Calculated properties

binary-encounter-Bethe (BEB) theory on G0W0 levels//ωB97X-D3(BJ) predicts that gaseous SnMe2(OH) (name: hydroxodimethyltin) (remark: this method missed its lab check) has a maximum total electron-impact ionization cross section of 12.9 Å².

binary-encounter-Bethe (BEB) theory on Hartree-Fock orbitals with an ωB97M-V threshold gives gaseous Co(iPr-amd)2 (name: bis(N,N'-diisopropylacetamidinato)cobalt) (remark: not checked against measurements; its ionization threshold is unsure) a maximum total electron-impact ionization cross section of 51.0 Å² and a peak position of the electron-impact ionization cross section of 80 eV.

binary-encounter-Bethe (BEB) theory on Hartree-Fock orbitals with an ωB97M-V threshold gives gaseous Pd(NH2)(acac) (name: (acetylacetonato)(amido)palladium) (remark: not checked against measurements) a maximum total electron-impact ionization cross section of 21.2 Å² and a peak position of the electron-impact ionization cross section of 84 eV.

binary-encounter-Bethe (BEB) theory on G0W0 levels//ωB97X-D3(BJ) predicts that gaseous CoOBr (name: bromooxocobalt) (remark: not checked against measurements) has a maximum total electron-impact ionization cross section of 8.83 Å² and a peak position of the electron-impact ionization cross section of 82 eV.

binary-encounter-Bethe (BEB) theory on G0W0 levels//ωB97X-D3(BJ) gives gaseous 4-CF3C6H4NH2 (name: 4-(trifluoromethyl)aniline) (remark: this method missed its lab check) a maximum total electron-impact ionization cross section of 20.4 Å².

binary-encounter-Bethe (BEB) theory on G0W0 levels//ωB97X-D3(BJ) gives gaseous BrF4 (name: bromine tetrafluoride) (remark: this method missed its lab check) a maximum total electron-impact ionization cross section of 8.32 Å².

binary-encounter-Bethe (BEB) theory on Hartree-Fock orbitals with an ωB97M-V threshold gives gaseous P(SH)3 (name: tris(sulfanyl)phosphine) (remark: this method missed its lab check) a maximum total electron-impact ionization cross section of 15.2 Å².

binary-encounter-Bethe (BEB) theory on G0W0 levels//ωB97X-D3(BJ) predicts that gaseous Cu(nacnac)(C2H4) (name: (N,N'-dimethyl-2,4-pentanediiminato)(ethylene)copper) (remark: not checked against measurements) has a maximum total electron-impact ionization cross section of 33.1 Å² and a peak position of the electron-impact ionization cross section of 80 eV.

binary-encounter-Bethe (BEB) theory on Hartree-Fock orbitals with an ωB97M-V threshold gives gaseous SnCl3(NCO) (name: trichloro(isocyanato)tin) (remark: this method missed its lab check) a maximum total electron-impact ionization cross section of 15.2 Å².

binary-encounter-Bethe (BEB) theory on G0W0 levels//ωB97X-D3(BJ) predicts that gaseous WH2F2 (name: difluorodihydridotungsten) (remark: not checked against measurements; a ground state's spin is unsure) has a maximum total electron-impact ionization cross section of 8.34 Å² and a peak position of the electron-impact ionization cross section of 88 eV.

binary-encounter-Bethe (BEB) theory on G0W0 levels//ωB97X-D3(BJ) gives gaseous cyclohexanone (remark: this method missed its lab check) a maximum total electron-impact ionization cross section of 16.9 Å².

binary-encounter-Bethe (BEB) theory on Hartree-Fock orbitals with an ωB97M-V threshold predicts that gaseous Zn(OEt) (name: ethoxozinc) (remark: this method missed its lab check) has a maximum total electron-impact ionization cross section of 9.80 Å².

binary-encounter-Bethe (BEB) theory on G0W0 levels//ωB97X-D3(BJ) predicts that gaseous SiH(OH)3 (name: trihydroxysilane) (remark: this method missed its lab check) has a maximum total electron-impact ionization cross section of 8.86 Å².